Simulation summary

Calculations on 1T-PtTe2 with DFT (r2SCAN) yield a spin polarisation of the current, negative for the minority spin of 0.00 %, a lowest plasma frequency of any direction of 4.12 eV, a highest plasma frequency of any direction of 4.41 eV, a resistivity times mean free path of 18.7 10⁻¹⁶ Ω m², a resistivity times mean free path, along the best axis of 18.6 10⁻¹⁶ Ω m² and a resistivity times mean free path, along the worst axis of 19.1 10⁻¹⁶ Ω m².
Calculations on BiPd3Te2 (space group P6_3/mmc, No. 194) with r²SCAN+rVV10 yield a spin polarisation of the current, negative for the minority spin of 0.00 %, a root-mean-square Fermi velocity of 7.30 10⁵ m/s, a lowest plasma frequency of any direction of 5.02 eV, a resistivity times mean free path of 14.9 10⁻¹⁶ Ω m², a resistivity times mean free path, along the best axis of 14.8 10⁻¹⁶ Ω m² and a resistivity times mean free path, along the worst axis of 14.9 10⁻¹⁶ Ω m².
Calculations on Ti7Pd9Sb9 (space group P-4n2, No. 118) with DFT (r2SCAN) yield a spin polarisation of the current, negative for the minority spin of 0.00 %, a lowest plasma frequency of any direction of 0.78 eV, a highest plasma frequency of any direction of 1.20 eV, a resistivity times mean free path of 76.5 10⁻¹⁶ Ω m², a resistivity times mean free path, along the best axis of 48.9 10⁻¹⁶ Ω m² and a resistivity times mean free path, along the worst axis of 106.6 10⁻¹⁶ Ω m².
With DFT (r2SCAN), we obtain for Y3ZrN4 (space group Cmmm, No. 65) a spin polarisation of the current, negative for the minority spin of 0.00 %, a lowest plasma frequency of any direction of 4.67 eV, a highest plasma frequency of any direction of 5.02 eV, a resistivity times mean free path of 19.2 10⁻¹⁶ Ω m², a resistivity times mean free path, along the best axis of 18.3 10⁻¹⁶ Ω m² and a resistivity times mean free path, along the worst axis of 20.6 10⁻¹⁶ Ω m².